Computed values

Compound & Symmetry & Case & Theory & Lowest Γ-point phonon frequency excluding acoustic modes (imaginary reported as negative) [1/cm] \\
\hline
trigonal Te & - & (0001) biaxial strain, ε = -2% & r2SCAN+D4 & 87.08 \\
Ni$_{4}$MnAl$_{3}$ & Im$\bar{3}$m, #229 & - & SevenNet-0 (machine-learned potential) & -47.16 \\
alpha-quartz SiO2 & P3121 & at 20 GPa & PET-MAD-S 1.6 (machine-learned potential) & 179.3 \\
Ta$_{2}$VN$_{3}$ & P$\bar{6}$2m, #189 & - & MACE-MPA-0 (machine-learned potential) & 69.76 \\
cubic perovskite CaSnO$_{3}$ & - & - & DFT-PBE & -132.2 \\
cubic Laves phase NaAu$_{2}$ & - & - & DFT-PBE & 55.23 \\
TiNbN2 & C2/m & - & PET-OMAD-S (machine-learned potential) & -87.51 \\
PbZnSSe & R3m, #160 & - & MACE-MPA-0 (machine-learned potential) & 27.50 \\